Calculated properties

| crystal | symmetry | theory | mean atomic volume [Å³ per atom] |
|---|---|---|---|
| MgZrNi2Bi2 | I-42d | DFT-PBEsol | 19.7 |
| tetragonal Al2Cu2PtIrZr2 | P-4m2, #115 | DFT-PBEsol | 15.5 |
| Na3TeF | Pm-3m | DFT-HSE06 | 20.6 |
| rhombohedral NiRhV3Ta3 | R3, #146 | MS-B86bl | 14.8 |
| KFeMo2O8 | P-3m1 | DFT-PBEsol | 16.5 |
| orthorhombic GaCu2AuTe4 | Amm2, #38 | DFT-HSE06 | 27.4 |
| monoclinic Pb6STe5 | C2/m, #12 | DFT-r2SCAN | 33.4 |
| Zr2VSi2 | P4/mbm | DFT-PBEsol | 16.6 |
| orthorhombic TaAsTe | Immm, #71 | MACE-MPA-0 (machine-learned potential) | 20.8 |
| triclinic Cu8Pt6CoFe | P-1, #2 | DFT-r2SCAN | 13.2 |
| AgSnGeSe4 | C2 | DFT-HSE06 | 30.3 |
| tetragonal CsClF | I4/mmm, #139 | PET-MAD-S 1.6+D3(BJ) (machine-learned potential) | 28.2 |